{"formula": "SnHgAgCuSe4", "sg": "I-4", "xc": "WC", "remark": "doubtful: it includes the strain energy of another functional's geometry", "energy of mixing from Cu2HgSnSe4 and Ag2HgSnSe4 in the I-42m structure [meV/atom]": -3.083}